At the PBEsol on r²SCAN geometries level, Al on W's site at the top of the slip by 1/2[11-1] on (112) in W (No. 229) (remark: not checked against measurements) shows a ΔE_seg (site adjacent to the fault plane, nearest position, negative = segregation favored) of -0.611 eV. According to optB88-vdW//r²SCAN+rVV10, the reaction [C4H12NSi]* + Ru(cymene)(chd) → [C4H12NSi]Ru(cymene)* + chd (Ru(cymene)(chd) = (1,3-cyclohexadiene)(p-cymene)ruthenium) at a full inhibitor layer of bis(dimethylamino)dimethylsilane (bound by SiMe2(NMe2)2 + H* → SiC4H12N* + C2H7N; 2.1 per nm²), less one molecule per cell, on a-SiO₂ with a surface OH coverage of 4.1 per nm² (surface cell area 1.45 nm²) (remark: not checked against measurements; from a constrained structure, not a true saddle; one patch of a glass that a learned potential made; the reference layer relaxed to a lower form; the slab has a lower form; the true top may be higher) has a transition-state energy relative to the separated reactants of 1.28 eV and an E_TS − E_IS, with the adsorbed state as initial state (IS) of 2.58 eV. According to DFT-r2SCAN, Ga substituting for Hf (Ga_Hf) in HfZrO₄ (No. 7) (total magnetic moment 2 μB for q = +1 and 1 μB for q = 0, metastable configuration at q = 0) (remark: the same atoms are lower as another defect; one charge would lose its carrier to a band; the host also self-traps holes; from an extrapolated curve; such barriers missed their lab check, and real ones can be far lower) has a hole capture barrier E_b (classical, CCD, initial charge state q = 0) of 0.28 eV and a non-radiative hole-capture barrier by Marcus theory, starting from charge state 0 of 0.28 eV. According to r²SCAN+rVV10//rev-vdW-DF2, the reaction Al(C2H5)2F* → Al(C2H5)2* + F* on Al-terminated Al3Ti(110) (remark: this method puts whole depositions too far uphill) has an energy of reaction with all species adsorbed separately of 0.29 eV.